First-principles data

r²SCAN+rVV10 run on 2H-MoTe2 [P63/mmc], Li on Mo's site (remark: this charge state isn't settled) finished: QTAIM charge of the Li atom with the defect in the +1 charge state = 0.86 e, QTAIM charge of the Li atom with the defect in the -1 charge state = 0.86 e, QTAIM charge of the Li atom with the defect in the -2 charge state = 0.86 e
r²SCAN+rVV10 run on substrate-free film of 8 cation planes cut parallel to (100) from a halite-type MgO crystal (Fm-3m), (2×2) cell, 4 HF(ads)/35 Å² on each side (remark: not checked against measurements) finished: mean effective coordination number CN_eff for cation plane 1 from the top surface and its counterpart from the bottom surface = 5.4, mean effective coordination number CN_eff for cation plane 2 from the top surface and its counterpart from the bottom surface = 5.8, mean effective coordination number CN_eff for cation plane 3 from the top surface and its counterpart from the bottom surface = 6.0, mean effective coordination number CN_eff for cation plane 4 from the top surface and its counterpart from the bottom surface = 6.0
rev-vdW-DF2 run on surface-bound CH3C(CH3)NC(CH3)NCH(CH2)CH2 on aluminum-terminated NiAl(100) (remark: this method missed its lab check) finished: ΔE_form with CH4, NH3 and H2 gases as the energy reference = 4.25 eV
ωB97M-V//ωB97X-D3(BJ) run on gas-phase ligand exchange Ta((CH3)3CN)(N(CH3)2)3 + SiH2Cl2 → Ta((CH3)3CN)(N(CH3)2)2Cl + SiH2ClN(CH3)2 (remark: not checked against measurements) finished: molar reaction enthalpy Δ_rH at T = 298 K = -71.4 kJ/mol, reaction Gibbs free energy (T = 100 °C, p = 1 bar) = -76.5 kJ/mol, reaction Gibbs free energy (T = 200 °C, p = 1 bar) = -77.6 kJ/mol, reaction Gibbs free energy (T = 300 °C, p = 1 bar) = -78.7 kJ/mol, reaction Gibbs free energy (T = 400 °C, p = 1 bar) = -79.7 kJ/mol
HSE06 run on zinc-blende gallium arsenide [F-43m], tellurium-for-arsenic substitution adjacent to antisite arsenic on the gallium sublattice, lowest-energy configuration for each charge state finished: lowest principal value of the elastic dipole tensor for q = +1, E_F = E_VBM (positive = expansive) = 5.5 eV, median eigenvalue of P_ij for q = +1 and E_F = E_v (positive = lattice expansion) = 5.5 eV, highest elastic dipole principal value for the defect with charge +1, Fermi level at the top of the valence band (expansion positive) = 10.0 eV
r2SCAN run on Zn_Si defect near the interface between amorphous SiO2 and the amorphous InGaZnO4 beneath it, interface 1, depth 1.0 Å into a-SiO2, 4 oxygen neighbors (remark: one site in one model; includes a wider rearrangement of the stack; involves a charge at which the stack's own anions bond to each other; not converged with the cell's size; the same calculation in HSE06 missed its lab check) finished: effective correlation energy U for defect charge q = +1 = 1.04 eV, effective correlation energy U for defect charge q = 0 = -0.95 eV
DD-RSH-CAM run on tetragonal MgZnSe2 [P-4m2], ruthenium-for-magnesium substitution, ordered phase of the alloy finished: emission FWHM at 300 K for electron capture in charge state +1 = 0.30 eV
HISS run on anatase TiO2 [I41/amd], Ge on Ti's site, net spin 1 μB at charge +1 and 0 μB at charge 0 (remark: from an extrapolated curve; such barriers missed their lab check, and real ones can be far lower) finished: Marcus-theory energy barrier to electron capture, initial charge +1 = 0.42 eV
PBEsol run on hexagonal Ti2AlN [P6_3/mmc], MAX phase, relaxed shear along [1-100] on (0001) (remark: the same calculation in r2SCAN missed its lab check) finished: theoretical shear strength at the first true-stress peak = 12.0 GPa
r²SCAN with HSE06 band edges run on orthorhombic silicon carbodiimide nitride (Si2CN4) [Aea2], rhodium-for-carbon substitution, μ_i = μ_i(pure element) for every species (remark: not converged with the cell's size; not checked against measurements) finished: formation energy ΔE_f with the Fermi level at the center of the bandgap = 5.44 eV, lowest-formation-energy charge state at midgap = -1 e
rev-vdW-DF2 run on reaction Si2H6* → 2 SiH3* on Co/Si-terminated CoSi(100) precovered with 3.2 Me-amd per nm², 1.56 nm² cell, Me-amd: N,N'-dimethylacetamidinate (remark: this method missed its lab check on clean surfaces' barriers; the layer has a lower arrangement that the search missed; the saddle has no imaginary mode on a rigid slab) finished: reverse barrier height, E_b,rev, from products at infinite separation on the surface = 1.02 eV, E_TS − E(gas-phase reactant) = -0.66 eV
r²SCAN + harmonic transition-state theory run on cubic rhodium aluminide (RhAl) [Pm-3m], diffusion of interstitial iodine (remark: not checked against measurements; the small cell strains the interstitial, raising its energy; the small cell strains the saddle, raising its energy; most of the impurity would be trapped at vacancies, so a measured diffusivity would be lower) finished: log₁₀ D (D in m²/s) at 100 °C = -17.0, log₁₀ D (D in m²/s) at 400 °C = -12.6, log₁₀ D (D in m²/s) at 800 °C = -10.6, effective activation energy of diffusivity, −k_B d(ln D)/d(1/T), at 400 °C = 0.73 eV, log10 of the diffusion pre-exponential factor D_0 (m²/s) at 400 °C = -7.2
PBEsol ΔSCF on HSE06 geometries run on bilayer of a-ZrO2 on top of a-Al2O3, Zr atom (bonded to 6 O at 2.00 to 2.40 Å and 1 Al at 3.20 Å; 2.0 Å from the defect's centre; 0.4 Å into the amorphous ZrO2 from the interface) at an O vacancy (charge +1; spin moment 1 μB; 0.5 Å into the amorphous Al2O3 from the interface) in a stack (remark: atoms' shifts narrowly missed their lab check; one small model of the interface; the mean of any spin-split line) finished: Zr 3d BE shift vs. the same atom without the defect = -0.20 eV
LAK on r²SCAN geometries run on amorphous multicomponent oxide with In, Ga and Zn cations in a mole ratio of 1:2:1, O atom (bonded to 1 In, 1 Ga and 1 Zn at 1.81 to 2.12 Å), defect-free, melt-quenched sample 5 (remark: such values missed their lab check; a learned potential made the glass) finished: C_Q (e²qQ/h) of ¹⁷O = 3.58 MHz
ωB97M-V/SMD//B3LYP-D4 with no outer waters and a literature proton hydration energy run on dissociation of aqueous [Ru(SO4)(H2O)5] into H⁺ and [Ru(SO4)(OH)(H2O)4]⁻, ligand, in any protonation state: sulfate (remark: this method missed its lab check; the method's mean absolute error on like measurements is 4.1 log units; a structure keeps a stray imaginary mode) finished: pK_a at 25 °C = 11.2, standard Gibbs free energy of reaction at 25 °C = 64.0 kJ/mol
PBE0-D3(BJ)/SMD//B3LYP-D4 with 12 explicit outer waters run on dissociation of aqueous [Ca(C2O4)(H2O)6] into H⁺ and [Ca(C2O4)(OH)(H2O)5]⁻, ligand, in any protonation state: oxalate (remark: the same calculation in ωB97M-V/SMD missed its lab check; the method's mean absolute error on like measurements is 2.2 log units) finished: pK_a at 25 °C = 12.2
r²SCAN+rVV10//rev-vdW-DF2 run on the reaction Mo(CH2CHCH2)Cp(CO)2* → Mo(CH2CCH2)Cp(CO)2* + H* on Mo(321) precovered with 10.8 H per nm², 1.67 nm² cell (remark: the same calculation in rev-vdW-DF2 missed its lab check on clean surfaces' barriers; the barrier may be too low, as DFT didn't follow the whole path) finished: E_TS − E(gas-phase reactant) = -3.32 eV
HSE06 on r²SCAN geometries run on amorphous multicomponent oxide with In, Ga and Zn cations in a mole ratio of 3:1:1, In atom (bonded to 6 O; 2.81 Å from the defect) at interstitial H (charge -1; as a hydroxyl; nearest metals In at 2.3 Å, Zn at 2.3 Å, Zn at 2.6 Å, In at 2.7 Å and In at 2.8 Å) (remark: such values missed their lab check, which had only other elements; a learned potential made the glass; it may ionize in a larger cell; metals trap two of the electrons, and in HSE06 such forms are almost never as stable as charge +1) finished: ¹¹⁵In quadrupole coupling C_Q (eQV_zz/h) = 173 MHz
LAK on r²SCAN geometries run on amorphous multicomponent oxide with In, Ga and Zn cations in a mole ratio of 2:1:1, O atom (bonded to 1 In and 2 Ga; 2.80 Å from the defect) at an O vacancy with one H 3.1 Å away (charge -1; as H on metal; the missing O was bonded to 1 Ga and 2 Zn; the metals nearest to the vacant site are Zn at 1.6 Å, Ga at 1.6 Å, Zn at 2.2 Å, Zn at 2.6 Å and In at 3.3 Å) (remark: such values missed their lab check; a learned potential made the glass; the structure isn't a minimum in HSE06; it may ionize in a larger cell; metals trap two of the electrons, and in HSE06 such forms are almost never as stable as charge +1) finished: C_Q (e²qQ/h) of ¹⁷O = 4.90 MHz
LAK ΔSCF on r²SCAN geometries run on amorphous multicomponent oxide with In, Ga and Zn cations in a mole ratio of 2:1:2, Zn atom (neighbours O at 1.91, 1.93 and 2.05 Å; H at 1.70 Å; nearest metal Zn at 2.52 Å; 1.7 Å from the defect) at an O vacancy holding one H (charge +1; as H on metal; the missing O was bonded to 1 In and 3 Zn; nearest metals Zn at 1.9 Å, Zn at 2.3 Å, Zn at 2.5 Å, In at 2.8 Å and Zn at 3.8 Å) (remark: not checked against measurements; a learned potential made the glass; without the cell's charged background, about 0.2 eV higher per unit of positive charge) finished: E_B(Zn 2p) − ⟨E_B(Zn 2p, defect-free film)⟩ = 0.32 eV
rev-vdW-DF2 run on the sublimation Al2(C11H23NO3)2(Me)2(s) → Al2(C11H23NO3)2(Me)2(g) (C11H23NO3 has SMILES COCCN(CC(C)(C)[O-])CC(C)(C)[O-]), molecular crystal, space group P-1, 1 formula unit per primitive cell (remark: this method missed its lab check on differences between like compounds; this functional's sublimation energies depend on the pseudopotentials) finished: energy of sublimation in the static-lattice approximation = 193.3 kJ/mol, enthalpy of sublimation at 298 K = 186.9 kJ/mol, ΔE (crystal → unrelaxed gas-phase molecules) = 204.4 kJ/mol, intramolecular energy change on going from the crystal conformation to the relaxed gas-phase conformation = -11.1 kJ/mol
HSE06 run on alpha-quartz silica [P3_221], zirconium-for-silicon substitution adjacent to a gallium-for-silicon substitution, total magnetic moment 1 μB for q = 0 and 0 μB for q = -1 (remark: the pair isn't bound at some charges) finished: total mass-weighted distortion ΔQ (0/-1) = 3.99 amu^½ Å, maximum displacement of any atom between the q = 0 and q = -1 geometries = 0.40 Å
r²SCAN+rVV10//rev-vdW-DF2 run on the reaction TaCl* → Ta* + Cl* on Al-terminated Al3Ta(110) precovered with 17.2 Al per nm², 1.4 nm² cell (remark: the same calculation in rev-vdW-DF2 missed its lab check on clean surfaces' barriers; a lower path, on which other bonds change too, may exist; the top lies below the separated reactants or products) finished: difference in gas-referenced transition-state energy between the covered and clean surfaces (covered − clean) = 0.02 eV
LAK on r²SCAN geometries run on amorphous In-Ga-Zn oxide (In:Ga:Zn = 1:1:4), O atom (bonded to 2 In and 2 Zn; 2.56 Å from the defect) at an O vacancy holding one H (charge -1; as H on metal; the missing O was bonded to 1 In and 2 Zn; nearest metals Zn at 1.6 Å, Zn at 1.8 Å, In at 1.8 Å, Zn at 2.8 Å and In at 2.9 Å) (remark: such values missed their lab check; a learned potential made the glass; metals trap two of the electrons, and in HSE06 such forms are almost never as stable as charge +1) finished: C_Q (e²qQ/h) of ¹⁷O = -1.69 MHz